dititanium nitride (space group No. 136), B bound to the N vacancy, B adjacent to 6 Ti / r²SCAN (remark: not checked against measurements) / interstitial B–vacancy binding energy without zero-point correction (positive = attractive): 1.94 eV / ZPE-corrected binding energy of interstitial boron to the vacancy (positive for attraction): 1.94 eV
cobalt disilicide (space group No. 225), B bound to the Co vacancy, B adjacent to 8 Si / r2SCAN+rVV10 on rescaled r2SCAN geometries (remark: not checked against measurements; the lowest interstitial has a host atom off its site, which may take a high barrier to reach; in the undisturbed crystal it would dissolve less, bind to vacancies much more strongly and perhaps move faster) / interstitial B–vacancy binding energy without zero-point correction (positive = attractive): 1.43 eV / B–vacancy binding energy (relative to interstitial B, positive for attraction, with r2SCAN ZPE correction): 1.44 eV
zirconium carbide (space group No. 225), B bound to the C vacancy, B adjacent to 6 Zr / r2SCAN+rVV10 on rescaled r2SCAN geometries (remark: not checked against measurements) / interstitial B–vacancy binding energy without zero-point correction (positive = attractive): 2.49 eV / B–vacancy binding energy (relative to interstitial B, positive for attraction, with r2SCAN ZPE correction): 2.51 eV